Computed values

## α-Al2O3 (R-3c), vacancy of O next to interstitial H, charge -3, C1 symmetry
HSE06 at r2SCAN's lattice results
minimum H-Al bond distance at the defect site: 1.583 angstrom